AlCu₃In₂O₆ (C2/m) was studied in HSE06 (remark: doubtful), where its hole conductivity effective mass (directional harmonic mean) equals 4.126 m_e.